| Compound | Case | Method | Remark | Isotropic part of the ²⁹Si hyperfine tensor [MHz] | Anisotropic ²⁹Si hyperfine constant b (A∥ = a + 2b) [MHz] |
|---|---|---|---|---|---|
| elemental silicon | Os_i, charge -1, spin 1/2, about D2d symmetry, nucleus: Si with 4 Si at 2.35 to 2.36 Å, 4.49 Å from the atom with the most spin, mean of 8 alike | r2SCAN on HSE06 geometries | the isotropic part lacks core polarization | -21.6 | -1.38 |